Simulation summary

Task: estimate the GLLB-SC result for ordered TlCl0.5I0.5 (Amm2) (uniaxial [100] strain of -1.5%).
Answer: computed smallest direct gap 2.896 eV

Task: estimate the HSE06 result for a nanosheet of SnSe (tin selenide).
Answer: electron affinity 3.18 eV

Task: estimate the PBEsol result for RbLaGe2O6 (P4/mmm) (fixed RbLaSn2O6 cell).
Answer: density of states within about 0.2 eV of the Fermi level 0.092 states/eV per atom

Q: What does PET-OMat-S (machine-learned potential) give for LiGaS2 (lithium thiogallate) (R-3m)?
A: The lowest optical phonon at the zone centre (negative if imaginary) is 141.6 cm⁻¹.

Q: What does PBEsol give for Ba2Ti2Fe2As4O (I4/mmm) (applied [001]–[110] shear of +6.75%)?
A: The density of states within about 0.4 eV of the Fermi level is 0.658 states/eV per atom, the energy relative to the unstrained cell is 12.47 meV/atom and the shear stress is 3.115 GPa.

Task: estimate the PBEsol result for IrPdNi2Si2Ge2 (Pm) (under biaxial strain of -0.75% in the (001) plane).
Answer: lattice constant a 5.287 Å, lattice constant b 3.431 Å, lattice constant c 6.038 Å, density 9.359 g/cm³, mean distance to the nearest neighbour 2.345 Å and shortest distance from Si to its first shell of neighbours 2.284 Å

Task: estimate the PBEsol result for TiIrBr6 (C2/c).
Answer: net magnetic moment 0.12 μB/atom

Q: What does PBEsol give for cubic strontium ferrate(IV) (spin polarization neglected) (remark: doubtful)?
A: The density of states within about 0.4 eV of the Fermi level is 1.238 states/eV per atom.

Q: What does LDA give for ZrTiSi2 (Cmmm)?
A: The volume is 15.6 Å³/atom.

Q: What does rev-vdW-DF2 give for ordered Ta0.5Nb0.5P (Imm2) (+3% (001) biaxial strain, out-of-plane dimension fixed)?
A: The lowest optical phonon at the zone centre (negative if imaginary) is 141.4 cm⁻¹.

Task: estimate the PW91 result for PtNiGeSi (P21/m) (-2.25% biaxial strain in the (100) plane).
Answer: density of states within about 0.2 eV of the Fermi level 0.320 states/eV per atom

Q: What does rev-vdW-DF2 give for a sheet of AlN?
A: The lowest optical phonon at the zone centre (negative if imaginary) is 420.6 cm⁻¹.

Q: What does PBEsol give for Sc2TlPAs2 (P-6m2)?
A: The density is 4.931 g/cm³, the mean distance to the nearest neighbour is 2.584 Å, the lattice constant a is 4.519 Å, the lattice constant c is 9.047 Å and the mean distance from the Tl site to its 3 nearest neighbours is 2.609 Å.

Q: What does PBEsol give for ScBiFe2O6 (C2/m)?
A: The formation energy is -1.57 eV/atom.

Task: estimate the PBE result for Ca2MgCo9 (R3m).
Answer: volume 14.2 Å³/atom

Q: What does LDA give for ordered Cd0.5Zn0.5Se0.5Te0.5 (R3m) (under biaxial strain of -1.2% in the (10-10) plane)?
A: The lowest optical phonon at the zone centre (negative if imaginary) is 31.29 cm⁻¹.